SnGe6C [P3m1, No. 156], +2.25% uniaxial strain along [0001] by DFT-HSE06 -> electronic density of states near the Fermi level (within about 0.2 eV) 0.138 states/eV per atom
K2NaAu3C6 [C2/m, No. 12] by DFT-HSE06 (remark: doubtful: it includes the strain energy of another functional's geometry) -> mixing energy relative to NaAuC2 and KAuC2 in the P4/mmm structure 12.29 meV atom⁻¹
RhPt2Cd [C2/m] by vdW-DF2 -> atomic volume 17.7 A^3/atom
Al2B [P-3m1, No. 164] by r2SCAN+D3(BJ) (remark: without LO-TO splitting) -> maximum zone-center phonon frequency (no LO-TO splitting) 624 cm-1